Calculated properties

Formula & Symmetry & Functional & Volume [Å³/atom] \\
\hline
SrGa2S4 (strontium thiogallate) & Fddd, No. 70 & PBE0 & 24 \\